We ran DFT-PBE on neutral aluminum on the cadmium site (Al_Cd) in defect chalcopyrite CdAl2Te4 (I-4, No. 82) (35-atom cell, from the pure elements) (remark: doubtful) and found that its defect formation enthalpy ΔHf is 1.02 eV. We ran DFT-PBE on a neutral vacancy on the copper sublattice (V_Cu) in stannite Cu2ZnSnSe4 (32-atom cell, from the pure elements) and found that its defect formation enthalpy ΔHf is 0.47 eV.